Simulation summary

Pd2Cu5Au2 in C2/m by r2SCAN meta-GGA -> reflectivity for light of wavelength 450 nm 57 %, reflectivity for light of wavelength 550 nm 62 %, reflectivity for light of wavelength 633 nm 65 %, reflectivity for light of wavelength 650 nm 66 %
CuMoO4-III in P-1 by r2SCAN shifted to the HSE06 gap -> RI at 589 nm (35° from the c axis) 2.27, 589 nm refractive index along an indicatrix axis inclined at 26° to b 2.59, real part of the refractive index at 589 nm with the electric field 41° off the a axis 2.71
MgCoTiP3O12 in #161 by r2SCAN+U -> net spin moment 0.00 Bohr magnetons per atom
Ni8Zr3Mg in #160 by r2SCAN meta-GGA -> average partial charge on magnesium by Bader partitioning 1.55 e, average partial charge on zirconium by Bader partitioning 1.46 e, average partial charge on nickel by Bader partitioning -0.74 e
ThPbNa2Se4 in #10 by HSE06 hybrid DFT -> calculated E_gap 2.04 eV
Tc2CaBa3N6 in #164 by r2SCAN meta-GGA -> Ba 5p PDOS per atom integrated over occupied states 6.0, occupied Ba 5p band centre relative to the VBM -12.80 eV, Tc 4d PDOS per atom integrated over occupied states 4.9, occupied Tc 4d band centre relative to the VBM -3.85 eV, N 2p PDOS per atom integrated over occupied states 4.2, occupied N 2p band centre relative to the VBM -2.81 eV
PaSr2Rb3Se6 in #12 by HSE06 hybrid DFT -> calculated direct band gap 2.99 eV, calculated band gap with SOC 2.83 eV, calculated min. direct gap (incl. SOC) 2.85 eV
CoZrGe in #129 by r2SCAN meta-GGA -> average QTAIM atomic volume of Zr 14.9 Å³, average QTAIM atomic volume of Co 12.5 Å³, average QTAIM atomic volume of Ge 20.4 Å³
Pd2La2GeAs in #187 by r2SCAN meta-GGA -> stiffness coefficient c11 161 GPa, stiffness coefficient c12 103 GPa, stiffness coefficient c13 61.5 GPa, stiffness coefficient c33 113 GPa, stiffness coefficient c44 34.9 GPa
Sn3Pt12Nb in #123 by r2SCAN meta-GGA -> imaginary part of the interband dielectric function at 0.5 eV 26, imaginary part of the interband dielectric function at 0.75 eV 21, imaginary part of the interband dielectric function at 1 eV 27, imaginary part of the interband dielectric function at 1.25 eV 28, imaginary part of the interband dielectric function at 1.5 eV 29, imaginary part of the interband dielectric function at 2 eV 37
La4AsP2S in Imma by r2SCAN+rVV10 -> La 5d PDOS per atom integrated over occupied states 1.9, La 4f PDOS per atom integrated over occupied states 0.2, lanthanum 4f band centre (filled states only, Fermi level at zero) -2.20 eV, As 4s PDOS per atom integrated over occupied states 1.5, arsenic 4s band centre (filled states only, Fermi level at zero) -10.28 eV, As 4p PDOS per atom integrated over occupied states 3.8
ULa3Na3Te8 in #166 by r2SCAN+rVV10 -> net spin moment 0.13 Bohr magnetons per atom
Np2KCsO7 in #123 by r2SCAN shifted to the HSE06 gap -> static refractive index n(0) 2.10, electronic contribution to the dielectric constant 4.40, refractive index at a wavelength of 589 nm 2.19, zero-frequency electronic birefringence Δn(0) 0.029, birefringence at a wavelength of 589 nm 0.063, Abbe value 16
FeIn2Se4 in I-4 by r2SCAN+rVV10 -> d_NN(Fe–Se) 2.45 Å, d_NN(In–Se) 2.60 Å
C12H11N3OS in #2 by r2SCAN+rVV10 -> stiffness coefficient c44 8.5 GPa, stiffness coefficient c55 7.3 GPa, stiffness coefficient c66 3.5 GPa, stiffness coefficient c14 -1.9 GPa, stiffness coefficient c15 0.0 GPa, stiffness coefficient c16 0.8 GPa
PdRbPS4 in #140 by HSE06 hybrid DFT -> calculated direct band gap 2.75 eV, calculated band gap with SOC 2.59 eV